Calculated properties

We ran r²SCAN+rVV10 on an N atom (in C4H11N; bonded to 2 H and C, and to Si of the surface; donating 2 H bonds to Cl) of reacted tBuNH2 (bonded to the surface, from which Cl came loose) on Si(100)-(2×1) with the dangling bond of every dimer atom saturated by one Cl (surface concentration Γ = 0.85 nm⁻²) (remark: other products may be lower) and found that its min. N-H bond distance is 1.03 Å, its maximum N–H bond length is 1.04 Å, its interatomic distance between bonded N and C atoms is 1.54 Å, its N–Si bond length to the surface is 1.90 Å, its closest H···Cl contact among donated hydrogen bonds is 2.09 Å and its perpendicular height above the outermost heavy atom of the adsorbate-free substrate is -0.2 Å. When a surface N atom (bonded to 2 H, and to O of the adsorbate; donating an H bond to N; 0.7 Å above the adsorbate-free surface's top heavy atom) beside reacted O3 (split into H2NO (with NH2 from the slab, with no bond to the surface) and O2 (on Si)) on low-cristobalite SiO2(101) covered with NH2 at an areal density of 4.9 nm⁻² (surface concentration Γ = 0.61 nm⁻²) is calculated with r²SCAN+rVV10 (remark: one of several forms of this termination; the surface is metastable, as it has a lower form; other products may be lower), the min. N-H bond distance is 1.02 Å, the maximum N–H bond length is 1.03 Å, the r(N_surf–O_ads) is 1.28 Å and the H···A contact length of the donated hydrogen bond (A = N) is 2.11 Å.